HSE06-D3(BJ)//r2SCAN+rVV10 with a ωB97M-V cluster correction predicts that the etch step (*O)SiF(CH3)2 + HF(g) + H2O(g) → *OH + H2O(g) + SiF2(CH3)2(g) (HF breaking the last Si-O back bond, with H2O as the proton's relay) on OH-terminated SiO2(101) (α-cristobalite, single silanols, 4.9 OH nm⁻²) (1.63 nm² cell) (remark: not checked against measurements) has an energy change on co-adsorbing the two unreacted molecules (negative means bound) of -1.26 eV, an overall reaction energy (isolated reactants to isolated products) of 0.04 eV, a ΔE (separated reactants → adsorbed products) of -1.20 eV and an E(both gaseous products desorbed) − E(both adsorbed) of 1.24 eV.